| compound | symmetry | case | theory | result |
|---|---|---|---|---|
| Sc2MgGeP4 | R-3m | - | r2SCAN+rVV10 | crystal density 3.52 g/cm^3; energy relative to competing phases 218 meV atom⁻¹; cohesive energy 4.40 eV atom⁻¹; DOS at the Fermi level 0.29 per eV per atom |
| SbSiTe4 | P-1 | - | r2SCAN+rVV10 | crystal density 5.58 g/cm^3; energy relative to competing phases 24 meV atom⁻¹; cohesive energy 3.03 eV atom⁻¹; DOS at the Fermi level 0.10 per eV per atom |
| Ni2SbTe6 | C2/m | no spin | r2SCAN+rVV10 | crystal density 7.26 g/cm^3; cohesive energy 3.22 eV atom⁻¹; DOS at the Fermi level 0.381 per eV per atom |
| ordered Zr<sub>2.5</sub>Ti<sub>0.5</sub>N | Cmcm | - | r²SCAN | crystal density 6.33 g/cm^3; energy relative to competing phases 23 meV atom⁻¹; cohesive energy 6.37 eV atom⁻¹; DOS at the Fermi level 0.56 per eV per atom |